Calculated properties

| Formula | Space group | System | Theory | Distance from Sc to N (the 3 nearest N) [Å] | Stretching force constant between Sc and N (the 3 nearest N) [eV/Å²] | Distance from Sc to N (the 4th nearest N) [Å] | Stretching force constant between Sc and N (the 4th nearest N) [eV/Å²] |
|---|---|---|---|---|---|---|---|
| wurtzite AlN | P63mc | Sc on Al's site, neutral | GGA-PBEsol | 2.03 | 10.9 | 2.07 | 8.4 |